With r2SCAN on HSE06 geometries, we obtain for a Lu-on-Hf substitution neighboring a C-on-O substitution in monoclinic hafnia (space group P2₁/c, no. 14) (charge 0, spin 1/2, on the O site with 3 Hf at a mean 2.08 Å, about C1 symmetry, nucleus: Lu with 6 O at 2.15 to 2.33 Å, part of the defect, 2.86 Å from the atom with the most spin) a Voronoi spin population of the atom of 0.000 electrons. With r2SCAN on HSE06 geometries, we obtain for an interstitial O atom neighboring a Sc-on-Si substitution in 4H-silicon carbide (4H polytype, charge +1, spin 1, on the quasi-cubic site of Si, about C1 symmetry, nucleus: C with 3 Si at 1.85 to 1.88 Å and 1 Sc at 2.13 Å, 3.68 Å from the atom with the most spin) (remark: the ground state is unsure) a Voronoi spin population of the atom of 0.432 electrons.